DFT results

1. BaCuGa3 (Cmcm): r2SCAN shear modulus G 31.1 GPa, Young's modulus (Y) 79.3 GPa, Poisson's ratio ν 0.28, theoretical density 6.41 g/cc, bulk modulus B 58.9 GPa, universal anisotropy factor A_U 1.5